| Formula | Symmetry | Method | Remark | ΔH_f [eV/atom] | measured |
|---|---|---|---|---|---|
| PtAl | P4/nmm | r2SCAN+SOC | - | -0.98 | PtAl (P213): formation enthalpy -47.95 kcal/mol (298 K) |
| AlGa2AsO7 | Cm, monoclinic | r²SCAN | - | -2.10 | - |
| BaGa3Mg | I4mm, tetragonal | PBEsol | - | -0.36 | - |
| NaCd2AlSe3S | Cm, monoclinic | MACE-MPA-0+D3(BJ) (machine-learned potential) | - | -0.85 | - |
| RhAg2Zn4 | I4/mmm, tetragonal | LAK | doubtful: it includes the strain energy of another functional's geometry | -0.09 | - |
| Pt4NiPd3Si4 | I-42m, tetragonal | mBEEF | doubtful: it includes the strain energy of another functional's geometry | -0.62 | - |
| Cd3Mg2STe4 | R3m, rhombohedral | HSE06 | - | -0.80 | - |
| Hf4Ta4SiGe3 | Amm2, orthorhombic | r²SCAN | - | -0.65 | - |
| SrCu3Zn2 | P6/mmm, hexagonal | rMS-RPBEl | doubtful: it includes the strain energy of another functional's geometry | -0.11 | - |
| LiNbS3 | R3c | PBEsol | - | -0.97 | - |
| Fe2CoGa | F-43m, cubic | HSE06 | - | -0.13 | - |
| V3Ge2Sn | Imm2, orthorhombic | AM05 | doubtful: it relaxed to a cell whose proportions differ from the given one's by over 8% | 0.19 | - |